Simulation summary

Mg3CdTe4 in P-43m, W on Cd's site, an ordered alloy, in the growth that favours it most, with chemical potentials relative to the elements of 0 eV for W and -0.86 eV for Cd
functional: r2SCAN+rVV10 with HSE06 band edges
remark: not checked against measurements
formation energy with Fermi level at valence band top (charge +2): 1.38 eV
formation energy with Fermi level at valence band top (charge +1): 2.37 eV
formation energy with Fermi level at valence band top (charge 0): 4.49 eV
formation energy with Fermi level at valence band top (charge -1): 6.47 eV
formation energy with Fermi level at valence band top (charge -2): 9.70 eV
formation energy with Fermi level in mid gap: 3.75 eV

ceria (CeO2), gold at an interstitial site (Au_i), best-case growth conditions for incorporation, μ_Au = 0 eV with the elemental standard state as zero
functional: r2SCAN with HSE06 band edges
remark: a lower state may be missing; an unsure finite-size correction; not checked against measurements
formation energy with Fermi level at valence band top (charge +5): -1.66 eV
formation energy with Fermi level at valence band top (charge +4): -1.11 eV

stibnite (Sb2S3), sulfur-site phosphorus (PS), 4c Wyckoff site, 3 Sb neighbors at an average of 2.72 Å, chemical potentials referenced to the elemental phases (Δμi = 0)
functional: HSE06 hybrid DFT
remark: an unsure finite-size correction; not checked against measurements
formation energy with Fermi level at valence band top (charge +5): -2.15 eV

GaAl3P4 in P-43m, B on P's site, an ordered alloy, in the growth that favours it most, with chemical potentials relative to the elements of -0.2 eV for B and -1.05 eV for P
functional: r2SCAN with HSE06 band edges
remark: an unsure finite-size correction; not checked against measurements
formation energy with Fermi level at valence band top (charge +4): 3.92 eV